{"compound": "LiRhSbY", "space_group": "F4̄3m, no. 216", "method": "DFT (r2SCAN)", "reciprocal of the direction-averaged inverse hole effective mass [m₀]": 0.262, "G_VRH [GPa]": 53.75, "E_Hill [GPa]": 137.5, "C11 [GPa]": 157.2, "C12 [GPa]": 76.73}